compound, space group, case, functional, remark, result
hexagonal Ga2S3, -, "antimony on the sulfur site (Sb_{S}) (site 1 of 3), 1/18 substitution", PBEsol+D3, doubtful, net μ_spin per cell 0.179 μB; max. atomic spin moment m_s 0.037 μB
Ca2Nb2O7, "Fd-3m, no. 227", "tin on the niobium site (Sn_{Nb}), 1/8 substitution", DFT-PBEsol, -, net μ_spin per cell 1 μB; max. atomic spin moment m_s 0.233 μB
KBr3, R-3m, "Te substituting for Br (2-fold site), 1 in 24", DFT (LDA), -, net μ_spin per cell 1 μB; max. atomic spin moment m_s 0.904 μB
Na2YInI6, "R3, no. 146", "mercury on the sodium site (Hg_{Na}) (site 2 of 2), 1/6 substitution", DFT-PBEsol, "doubtful: the moment doesn't fit the electron count, so bands are partly filled on this k-mesh", net μ_spin per cell 0.778 μB; max. atomic spin moment m_s 0.283 μB
thortveitite-type In2Si2O7, -, "tungsten on the silicon site (W_{Si}), 1/6 substitution", DFT-r2SCAN, -, net μ_spin per cell 1.926 μB
CsRb3Zn2Sn2, "Pm, no. 6", "gallium on the zinc site (Ga_{Zn}), 1/8 substitution", DFT (LDA), doubtful, net μ_spin per cell 0.437 μB; max. atomic spin moment m_s 0.093 μB
Rb2BaO2, "C2/m, no. 12", "lanthanum on the barium site (La_{Ba}), 1/7 substitution", DFT-PBEsol, doubtful, net μ_spin per cell 0.000 μB; max. atomic spin moment m_s 0.000 μB
GaPO2S2, "P1, no. 1", "antimony on the sulfur site (Sb_{S}) (site 1 of 2), 1/12 substitution", r2SCAN+rVV10, -, net μ_spin per cell 1 μB; max. atomic spin moment m_s 0.325 μB
BaSbH, "P1, no. 1", "germanium on the antimony site (Ge_{Sb}) (7-fold site), 1/12 substitution", AM05, doubtful, net μ_spin per cell 0.469 μB; max. atomic spin moment m_s 0.185 μB
NaNiAsO4, P-1, "neutral As vacancy, 42-atom cell", DFT-PBEsol, "doubtful: the moment doesn't fit the electron count, so bands are partly filled on this k-mesh", net μ_spin per cell 12.79 μB; max. atomic spin moment m_s 1.590 μB
Na2MnSnSe4, "P-4, no. 81", "neutral missing sodium atom (v_{Na}) (site 1 of 2), simulation box of 32 atoms", r2SCAN+rVV10, -, net μ_spin per cell 1 μB; max. atomic spin moment m_s 4.443 μB
Pb3O4, Pbam, "Tl substituting for Pb (site 1 of 2), 16.7% Tl", vdW-DF2, doubtful, net μ_spin per cell 0.001 μB; max. atomic spin moment m_s 0.000 μB
KTaO3, "R-3, no. 148", "neutral missing potassium atom (v_{K}), simulation box of 40 atoms", N12, -, net μ_spin per cell 0.958 μB; max. atomic spin moment m_s 0.079 μB
M-type GdTaO4, C2/c, "F substituting for O (4-fold site), 12.5% F", DFT-PBEsol, -, net μ_spin per cell 13 μB; max. atomic spin moment m_s 6.752 μB
BaLaNO, Pca21, "neutral N interstitial, 32-atom cell", PBEsol+D3(BJ), -, net μ_spin per cell 1 μB; max. atomic spin moment m_s 0.358 μB
Ba2LaRuO6, "R-3, no. 148", "niobium on the barium site (Nb_{Ba}), 1/8 substitution", DFT-PBEsol, not the ground state, net μ_spin per cell 9 μB; max. atomic spin moment m_s 1.271 μB
Ca4IrO6, "R-3c, no. 167", "strontium on the calcium site (Sr_{Ca}) (8-fold site), 1/16 substitution", DFT-r2SCAN, -, net μ_spin per cell 4 μB; max. atomic spin moment m_s 0.528 μB
BaIn2S2Se2, "Cccm, no. 66", "neutral barium-on-indium antisite defect (Ba_{In}), simulation box of 28 atoms", AM05, doubtful, net μ_spin per cell 0.001 μB; max. atomic spin moment m_s 0.000 μB
MnPd14Ag, "P4/mmm, no. 123", "neutral missing palladium atom (v_{Pd}) (site 2 of 5), simulation box of 32 atoms", DFT-HSE06, -, net μ_spin per cell 18.78 μB; max. atomic spin moment m_s 4.480 μB
KMnSbCl6, P312, "neutral Cu interstitial, 27-atom cell", revTPSS, -, net μ_spin per cell 14 μB; max. atomic spin moment m_s 4.484 μB
Ca2AuN, "Cmcm, no. 63", "bismuth on the gold site (Bi_{Au}), doped with 12.5% bismuth", DFT-r2SCAN, "doubtful: the moment doesn't fit the electron count, so bands are partly filled on this k-mesh", net μ_spin per cell 0.666 μB; max. atomic spin moment m_s 0.102 μB
KCrO2, "C2/m, no. 12", "tin on the chromium site (Sn_{Cr}), 1/8 substitution", revM11, "doubtful: the run may have ended in a false, metastable or unconverged electronic or spin state", net μ_spin per cell 2 μB
CmO2, "Fm-3m, no. 225", "tantalum on the Cm site (Ta_{Cm}), 1/8 substitution", DFT-PBEsol, -, net μ_spin per cell 43 μB; max. atomic spin moment m_s 5.937 μB
SrO2, Cmcm, "Sc substituting for Sr, 1 in 16", DFT-PBEsol, -, net μ_spin per cell 1 μB; max. atomic spin moment m_s 0.602 μB
chalcopyrite CuGaS2, -, "iron on the gallium site (Fe_{Ga}), 1/8 substitution", DFT-PBEsol, "doubtful: the moment doesn't fit the electron count, so bands are partly filled on this k-mesh", net μ_spin per cell 4.769 μB; max. atomic spin moment m_s 3.244 μB
K2VCl3F, Immm, "Br substituting for Cl (next to 1 V), 1 in 15", LDA+U, not the ground state, net μ_spin per cell 15 μB; max. atomic spin moment m_s 2.748 μB
SbTeBr, "C2/m, no. 12", "bismuth on the tellurium site (Bi_{Te}), 1/12 substitution", r2SCAN+D3(BJ)-ATM, "doubtful: the moment doesn't fit the electron count, so bands are partly filled on this k-mesh", net μ_spin per cell 0.611 μB; max. atomic spin moment m_s 0.106 μB
SC16 GaAs, "Pa-3, no. 205", "iron on the gallium site (Fe_{Ga}), 1/16 substitution", DFT-r2SCAN, -, net μ_spin per cell 4.928 μB; max. atomic spin moment m_s 3.515 μB
Sr3HfGe2O9, "P-3m1, no. 164", "bismuth on the germanium site (Bi_{Ge}), 1/6 substitution", r2SCAN+D3(BJ)-ATM, -, net μ_spin per cell 0.927 μB; max. atomic spin moment m_s 0.158 μB
KNbP2O8, "C2/c, no. 15", "germanium on the phosphorus site (Ge_{P}), 1/8 substitution", optPBE-vdW, -, net μ_spin per cell 1 μB; max. atomic spin moment m_s 0.556 μB
NiTeO2, "P1, no. 1", "neutral missing nickel atom (v_{Ni}) (site 4 of 4), simulation box of 32 atoms", rMS-RPBEl, -, net μ_spin per cell 2 μB; max. atomic spin moment m_s 1.389 μB
Cu2BiInSe4, "I-42m, no. 121", "titanium on the bismuth site (Ti_{Bi}), 1/4 substitution", DD-r2SCANH, -, net μ_spin per cell 1 μB; max. atomic spin moment m_s 0.869 μB